Simulation summary

compound & symmetry & system & functional & result \\
\hline
gray tin (Sn) & - & - & DFT-r2SCAN & D(E) averaged from about 0.2 eV below to about 0.2 eV above EF 0.031 states/eV per atom \\
AlMo5 & Cmmm & +1.5% biaxial strain in the (010) plane & HSEsol & D(E) averaged from about 0.2 eV below to about 0.2 eV above EF 0.651 states/eV per atom; E(ε) − E(0) 8.671 meV per atom; avg. in-plane stress (+ = tension) 5.924 GPa \\
In3GaAs3P & P4/mmm & - & DFT-r2SCAN & D(E) averaged from about 0.2 eV below to about 0.2 eV above EF 0.501 states/eV per atom \\
VMo₂ & P3̄m1, No. 164 & - & GW (G₀W₀@PBEsol) & D(E) averaged from about 0.2 eV below to about 0.2 eV above EF 0.606 states/eV per atom; avg. Fermi velocity vF 5.180 10⁵ m/s \\
ZrNbSiGe & Pmmm, No. 47 & +1% biaxial strain in the (100) plane & revTPSS & D(E) averaged from about 0.2 eV below to about 0.2 eV above EF 0.570 states/eV per atom; avg. Fermi velocity vF 5.301 10⁵ m/s \\
Hf3SnC4 & Pm & - & WC & D(E) averaged from about 0.2 eV below to about 0.2 eV above EF 0.377 states/eV per atom \\
SnSb₃ & R3̄m, No. 166 & - & DFT (LDA) & D(E) averaged from about 0.2 eV below to about 0.2 eV above EF 0.321 states/eV per atom \\
Sr₂PtAl & R3m, No. 160 & - & DFT-r2SCAN & D(E) averaged from about 0.2 eV below to about 0.2 eV above EF 0.794 states/eV per atom; avg. Fermi velocity vF 4.312 10⁵ m/s \\